[harmonic transition-state theory on optB88-vdW//rev-vdW-DF2] surface decomposition of AlBrI₃* to AlBrI₂* + I* on the Al termination of Al₃Ti(110) (remark: the same calculation in rev-vdW-DF2 missed its lab check on barriers): 200 °C forward rate constant, log10(k/s⁻¹) = 4.3, 300 °C forward rate constant, log10(k/s⁻¹) = 5.7, 400 °C forward rate constant, log10(k/s⁻¹) = 6.8, base-10 logarithm of the per-site reverse rate constant in s⁻¹ at 300 °C and unit coverages = -2.0
[PBEsol + Landauer transport] Ni at the Σ7 (321)[-111] symmetric tilt grain boundary in bcc W, substituting for W, 2.66 solute atoms per nm² (remark: the same calculation in r2SCAN missed its lab check on pure metals' clean boundaries; the solute changed the boundary's structure; may not be converged): ΔRA relative to the clean boundary = 0.22 fΩ m², ASR (area-specific resistance) = 1.32 fΩ m², mean electron reflection probability = 54.7 %, Landauer conductance per unit area = 0.4134 ×10¹⁵ S/m²
[ωB97X-D3(BJ)] transition state of the gas-phase ligand exchange Mo(N(CH3)2)4 + SiH2Cl2 → Mo(N(CH3)2)3Cl + SiH2ClN(CH3)2, reaction path with 2S+1 = 1: length of the forming Si–N bond = 2.82 Å, Mayer bond order (MBO) of the Si–N bond being formed = 0.09
[ωB97M-V//ωB97X-D3(BJ)] gaseous TaCl5(CO), name: carbonylpentachlorotantalum: contribution of tantalum 5d atomic orbitals to the molecular orbital holding the excess electron in the relaxed anion = 55 %, contribution of chlorine 3p atomic orbitals to the molecular orbital holding the excess electron in the relaxed anion = 26 %, contribution of carbon 2p atomic orbitals to the molecular orbital holding the excess electron in the relaxed anion = 7 %, contribution of oxygen 2p atomic orbitals to the molecular orbital holding the excess electron in the relaxed anion = 6 %, excess-electron orbital weight outside the occupied free-atom shells (relaxed anion) = 7 %, rms radius of the added electron's orbital at the anion equilibrium geometry = 1.9 Å
[r2SCAN meta-GGA] ZnO (zinc oxide), Mn interstitial migration, path: the lowest for long-range travel, charge +2 (remark: a rival form or path lies close; the supercell may bias an open shell's anisotropy; not checked against measurements): lowest eigenvalue of the saddle-point elastic dipole tensor relative to the orientation-averaged ground state (positive for lattice expansion) = -1.2 eV, ΔP_2 (ΔP_1 ≤ ΔP_2 ≤ ΔP_3), principal values of the saddle-point elastic dipole minus the orientation-averaged ground-state dipole, positive = expansive = 1.7 eV, maximum eigenvalue of the elastic dipole difference P_saddle − ⟨P_gs⟩, with ⟨ ⟩ the average over orientations (positive = expansive) = 3.9 eV
[r2SCAN meta-GGA] alpha-Al₂O₃, Cl-vacancy pair (Cl_O–V_O), minimum-energy configuration at every charge state (remark: the pair may not be bound; its two charges lie on unlike sites or axes; not checked against measurements): (+1/+2) double donor level above the valence band = 2.82 eV, ∂(ε(+2/+1) − E_VBM)/∂P = -20 meV/GPa, d[E_C − ε(+2/+1)]/dP = 69 meV/GPa
[r2SCAN+rVV10] V(001)/P4mm-BaTiO₃(001)/V(001) junction in short circuit, 16 cation planes thick, ending in TiO2 below and BaO above, bcc V strained to fit the film, abrupt single-domain model, polarized away from the top interface, planes counted from the interface that the polarization points away from (remark: not checked against measurements; the electrode is strained by up to 5.9%): Bader charge averaged over the cations in cation plane 7 = 1.56 e, Bader charge averaged over the cations in cation plane 8 = 2.28 e, Bader charge averaged over the cations in cation plane 9 = 1.56 e, Bader charge averaged over the cations in cation plane 10 = 2.28 e, Bader charge averaged over the cations in cation plane 11 = 1.56 e, Bader charge averaged over the cations in cation plane 12 = 2.28 e
[a collision-limit estimate on PBE0-D3(BJ)] the gas-phase reaction PtMe2(tmeda) → PtMe(tmeda) + Me, tmeda: tetramethylethylenediamine (remark: not checked against measurements): log10 of an upper bound on the high-pressure rate constant in s⁻¹ at 200 °C = -14.2, log10 of an upper bound on the high-pressure rate constant in s⁻¹ at 300 °C = -8.4, log10 of an upper bound on the high-pressure rate constant in s⁻¹ at 400 °C = -4.3
[r2SCAN ΔSCF on r2SCAN+rVV10 geometries] amorphous SiO2 with 4.1 OH per nm², Hf atom (in ClHHfO; bonded to O and Cl, and to 3 O of the surface) of the adsorbed product of the step (O)2HfCl2* + H2O → (O)2HfCl(OH)* + HCl (earlier: HfCl4 binds at O-H and loses Cl as HCl, then the grafted group loses Cl as HCl to another O-H), coverage 0.69 per nm² (remark: its lab check passed, but had no case like this; one small patch, and a learned potential made the glass; the surface is metastable, as it has a lower form; its calibration, in a metal, may not carry over; the product may have lower forms; less sure for a transition metal in a compound): Hf 4f7/2 core-electron binding energy (CEBE) from the adsorbate-free substrate's vacuum level on a scale anchored to one measured line = 23.08 eV
[RPBE on rescaled r2SCAN geometries (VASP)] Al (Fm3̄m), Si substituting for Al at the (111) coherent twin boundary (remark: not checked against measurements): segregation energy at the site closest to the fault plane (negative = bound) = -0.033 eV
[B3LYP-D4/C-PCM] first intermediate in the aqueous cleavage of the Si-Ge bond of SiH3-GeH3 (a cluster model of SiGe) by F⁻, 3 further explicit waters, etchant at 1 mol/L, associative path; at this point: adduct: Si–Ge distance to the leaving group = 2.512 Å, length of the new Si-F bond = 1.898 Å, angle between the newly bound group and the leaving group at the reaction center = 180 °
[rev-vdW-DF2] the reaction Ni(PF3)4(g) + 2 SiH2Cl2(g) → NiSi2(s) + 4 PF3(g) + 4 HCl(g) (remark: this method missed its lab check, putting depositions too far uphill): ΔE_elec of reaction = 3.65 eV, Δ_rG at 200 °C, p_i = 1 bar for every gas = -0.02 eV, Δ_rG at 300 °C, p_i = 1 bar for every gas = -0.71 eV, Δ_rG at 400 °C, p_i = 1 bar for every gas = -1.40 eV
[transition-state theory on optB88-vdW//r2SCAN+rVV10 (no better than guessing on published processes)] clean (110) surface of tungsten in comparison with amorphous SiO₂ bearing 4.1 OH per square nanometer, initial uptake of HfCl4 after the inhibitor iodoethane (100 Pa; a layer with a one-molecule gap in each cell wherever it stays), P_prec = 10 Pa (remark: r2SCAN+rVV10 missed its lab check on sticking probabilities; first steps on ideal surfaces, not a film's selectivity; one patch of a glass that a learned potential made; the slab has a lower form; this approach missed its lab check on selectivity; uptake on W(110) may be too high): log10 of the uptake selectivity for W(110) over SiO₂ (ratio of rates) at 150 °C = 0.0, log10 of the uptake selectivity for W(110) over SiO₂ (ratio of rates) at 250 °C = -0.4
[r2SCAN on r2SCAN+rVV10 geometries] Mo(110)-(2×1)-O (θ = 1/2, 3-fold hollow sites), Cl atom (in Cl4Mo; bonded to Mo; one of 2 alike) of reacted MoCl5 (split into Cl4Mo (on Mo and O) and Cl (on Mo)), coverage 0.89 × 10¹⁴ cm⁻² (remark: other products may be lower): Bader charge on Cl in the ground state = -0.50 e, Bader charge of Cl with the core hole (hole charge included) = 0.04 e, gain in QTAIM electron population of the adsorbate due to the core hole (exaggerates the charge transfer) = 0.76
[PBEsol on rescaled r2SCAN geometries (VASP)] GaAs (F-43m), Si on As's site at the antiphase boundary on (110), after sliding sideways from the ideal structure, charge -1, relative to its site in the bulk (remark: not checked against measurements): site energy at 1.1 Å from the fault center with 1 As and 3 Ga neighbors = -0.374 eV, site energy at 3.0 Å from the fault center with 4 Ga neighbors = 0.039 eV
[rev-vdW-DF2//r2SCAN+rVV10] bare C54-phase TiSi₂(001), reaction [C2H3O2]* + Hf(NMe2)4 → NMe2* + [C2H3O2]Hf(NMe2)3* (Hf(NMe2)4 = tetrakis(dimethylamido)hafnium) at a full inhibitor layer of acetic acid (bound by AcOH → C2H3O2* + H*; 3.2 per nm²), lateral cell area: 1.57 nm² (remark: not checked against measurements; the slab has a lower form): E(adsorbed products) − E(separated reactants) = -0.15 eV